Compound	Space group	Method	Remark	Energy of mixing ΔE_mix (reference states: ScAuSn and ScAuZn, both in space group P-62m) [meV atom⁻¹]
orthorhombic Au3Sc3SnZn2	No. 38	HSE	doubtful: the cell and its end members may not have kept one structure	-43.78